The (10-11) surface of C40 VSi2 (P6222) was studied in DFT (r2SCAN), where its surface energy equals 2.14 J/m2. Within DFT (r2SCAN), a (0001) slab of rhombohedral Cr4 Cu1 O1 S7 V1 (R3m, #160) (remark: may be polar) is found to have a surface energy of 1.18 J/m2.